Calculated properties

SnNCl in Pmmn
functional: r2SCAN, averaged at 300 K
average hole effective mass: 1.07 m_0

LiAgBeF₄ in I4̄
functional: r2SCAN+rVV10
density: 4.05 g/cm^3
energy above the convex hull of competing phases: 38 meV/atom
cohesive energy E_c: 4.48 eV/atom

LiScTe2 in P3m1
functional: r2SCAN+rVV10
average volume per atom: 28 Å^3/atom

3R-LaCuO₂, temperature: 300
functional: Boltzmann equation in PBEsol
average lattice thermal conductivity at room temperature (PBEsol): 13.2 W m-1 K-1

theta-copper dialuminide
functional: r2SCAN
magnetization M: 0.0 Bohr magnetons per atom

LuSi2 in P6/mmm
functional: r2SCAN+rVV10
magnetization M: 0.0 Bohr magnetons per atom

hexagonal antiperovskite Ba₃SbN
functional: r2SCAN
optical dielectric constant: 9.01

elpasolite K₂NaAlH₆
functional: the Bethe-Salpeter equation (on r2SCAN's bands)
BSE binding energy of the lowest singlet exciton: 0.628 eV
energy spacing from the lowest singlet exciton (S_1) to the first nondark one: 488 meV

SbI₂Cl in Immm, gap: HSE06, wavelength: 589, thickness: 500
functional: r2SCAN with independent particles and HSE06's gap, at long wavelengths
static refractive index in the independent-particle approximation: 2.86
long-wavelength birefringence in the independent-particle approximation: 0.146

Ca₅Au₂ in C2/c
functional: r2SCAN+rVV10, from the Fermi surface
⟨ω_p⟩: 2.89 eV

Hf5CN4 in R-3m
functional: r2SCAN, from the optical spectrum
conduction-electron plasma energy: 7.56 eV

L10 PtZn
functional: phonons alone in r2SCAN, at 300 K
electron mean free path λ at room temperature (r2SCAN): 36.8 nm

BaNiGe in Pnma
functional: r2SCAN
density: 5.90 g/cm^3
energy above the convex hull of competing phases: -40 meV/atom
cohesive energy E_c: 4.07 eV/atom
DOS(E_F): 0.65 per eV per atom

ThPtAg in P6̄m2
functional: r2SCAN
magnetization M: 0.0 Bohr magnetons per atom

Sc2B2C in R-3m
functional: r2SCAN+rVV10
calculated E_gap: 0.0 eV

PbThSe in P4/nmm
functional: PBEsol
density: 10.79 g/cm^3
DOS(E_F): 0.36 per eV per atom